Task: estimate the GW (G₀W₀@r²SCAN) result for a 2D form of monoclinic HgSe$_2$Te (No. 12) (5-layer).
Answer: theoretical band gap 1.27 eV

Q: What does vdW-DF-cx give for a monoclinic ordered Sn$_{0.4}$Si$_{0.2}$Ge$_{0.4}$(1 1 0) slab (No. 12) (9.7 Å thick layer) (remark: doubtful)?
A: The density of states within about 0.2 eV of the Fermi level is 0.480 states/eV per atom.

Q: What does DFT-r2SCAN give for Cs4Se2Te3S (P1) (remark: doubtful)?
A: The hole mass (harmonic mean over directions) is 2.159 m_e.

Task: estimate the DFT-r2SCAN result for a neutral W antisite on the Mo site (WMo) (next to 2 Mo, 4 Ta and 2 W) in orthorhombic Mo$_2$TaW (No. 44) (36-atom supercell, referenced to the pure elements).
Answer: defect formation energy 0.11 eV

Q: What does DFT (LDA) give for rhombohedral As$_3$Ga$_7$P$_2$Sb$_2$ (No. 160) (remark: doubtful: it includes the strain energy of another functional's geometry)?
A: The energy of formation is -0.25 eV/atom.

Q: What does LAK give for monoclinic Br$_3$ClI$_2$Rb$_2$Te (No. 8)?
A: The hole mass (harmonic mean over directions) is 1.052 m_e.

Task: estimate the PBEsol+D3(BJ) result for a 2D form of triclinic InSe$_3$ (No. 1) (thickness 1 layer) (remark: doubtful: it includes the strain energy of another functional's geometry).
Answer: energy of formation -0.05 eV/atom

Q: What does DFT-r2SCAN give for Ni substituting for Ti (12-fold site) in Ti5Se4 (I4/m) (1 in 15)?
A: The density of states within about 0.4 eV of the Fermi level is 0.732 states/eV per atom.

Q: What does DFT-r2SCAN give for a sheet of HfSSe (C2/c) (1 layer)?
A: The electron affinity is 4.98 eV.

Q: What does DFT-r2SCAN give for a (11$\bar{2}$0) thin film of BaO$_6$RhTe (slab thickness of about 8 Å, surface indexed in the ordered cell)?
A: The net moment is 0.11 μB/atom.

Q: What does optB88-vdW give for W replacing Bi (WBi) in monoclinic As$_2$BiLa$_4$Se (No. 10) (substituted fraction x = 1/4)?
A: The density of states within about 0.4 eV of the Fermi level is 0.292 states/eV per atom.

Task: estimate the DFT-HSE06 result for orthorhombic LaO$_6$Sc$_2$Y (No. 31).
Answer: energy of formation -3.70 eV/atom

Q: What does r²SCAN+rVV10 give for Ir replacing Ge (IrGe) in trigonal As$_2$Ge$_2$Te$_5$ (No. 164) (substituted fraction x = 1/8) (remark: doubtful: the moment doesn't fit the electron count, so bands are partly filled on this k-mesh)?
A: The net spin moment of the cell is 0.554 μB and the largest spin moment on one atom is 0.086 μB.

Task: estimate the DFT-HSE06 result for Ga replacing Ru (GaRu) in hexagonal B$_3$Ru$_2$ (No. 194) (6.25% Ga doping).
Answer: density of states within about 0.4 eV of the Fermi level 0.152 states/eV per atom

Q: What does DFT (LDA) give for hexagonal C$_2$Hf$_4$InZn (No. 187)?
A: The density of states within about 0.4 eV of the Fermi level is 0.504 states/eV per atom.

Task: estimate the DFT-PBEsol result for a neutral C interstitial in YNi2Ga (P63/mmc) (32-atom cell, from the pure elements).
Answer: defect formation energy 0.85 eV

Task: estimate the vdW-DF-cx result for monoclinic AlCuSTe (No. 9).
Answer: hole mass (harmonic mean over directions) 0.382 m_e

Task: estimate the DFT-r2SCAN result for a WC-type ruthenium monoboride(11$\bar{2}$0) slab (5.7 Å thick layer).
Answer: work function 4.22 eV

Task: estimate the DFT-PBEsol result for a monoclinic CoCr$_2$Se$_4$(0 0 1) slab (No. 12) (16.3 Å thick layer).
Answer: surface energy 1.29 J/m2

Task: estimate the DFT-r2SCAN result for the (001) surface of La2Se3 (P21/m) (8.4 Å film).
Answer: ionization energy 4.13 eV

Task: estimate the rMS-RPBEl result for Ge replacing Ga (GeGa) in rhombohedral gallium monosulfide (GaS) (No. 166) (substituted fraction x = 1/14).
Answer: net spin moment of the cell 0.999 μB and largest spin moment on one atom 0.172 μB

Q: What does optB88-vdW give for RbKNa2Se2 (P4mm) (remark: doubtful)?
A: The hole mass (harmonic mean over directions) is 1.229 m_e.

Task: estimate the r²SCAN+rVV10 result for trigonal Ni$_3$Zn$_2$Zr (No. 164).
Answer: volume 13.0 Å³/atom

Task: estimate the DFT-r2SCAN result for a tetragonal AgBiF$_4$(1 0 0) slab (No. 109) (11.5 Å thick layer).
Answer: electron affinity 3.52 eV

Q: What does r²SCAN+rVV10 give for Mn substituting for Pd (site 3 of 4) in Pd20Te7 (R-3) (1 in 20)?
A: The density of states within about 0.4 eV of the Fermi level is 0.428 states/eV per atom, the spin polarisation near the Fermi level is -2.68 %, the net spin moment of the cell is 4.559 μB and the largest spin moment on one atom is 4.348 μB.

Q: What does DFT-r2SCAN give for a tetragonal CuP$_2$Pd$_7$(1 0 0) slab (No. 139) (5.8 Å thick layer)?
A: The surface energy is 1.30 J/m2.

Q: What does optPBE-vdW give for Sb replacing As (SbAs) (4-fold site) in tetragonal As$_4$BaCo$_6$ (No. 139) (substituted fraction x = 1/16)?
A: The density of states within about 0.4 eV of the Fermi level is 0.792 states/eV per atom.

Q: What does WC give for NiAgAl2 (Fm-3m) (remark: doubtful: it includes the strain energy of another functional's geometry)?
A: The energy of mixing from NiAl and AgAl in the Pm-3m structure is 42.26 meV/atom.

Q: What does SevenNet-l3i5 (machine-learned potential) give for trigonal Cu$_2$RhSc$_3$ (No. 164)?
A: The lowest optical phonon at the zone centre (negative if imaginary) is 53.61 cm⁻¹.

Task: estimate the mBJ result for Bi replacing Mo (BiMo) (site 1 of 2) in beta-magnesium molybdate (substituted fraction x = 1/4).
Answer: net spin moment of the cell 1 μB and largest spin moment on one atom 0.522 μB

Task: estimate the rMS-RPBEl result for Sr2MgIr3Sb4 (P-4m2).
Answer: density of states within about 0.4 eV of the Fermi level 0.510 states/eV per atom

Task: estimate the DFT-r2SCAN result for a tetragonal Fe$_4$Ni$_5$(1 0 0) slab (No. 139) (3.8 Å thick layer).
Answer: mean distance to the nearest neighbour 2.382 Å, distance between the film's outermost nuclei 2.497 Å and shortest distance between two atoms 2.295 Å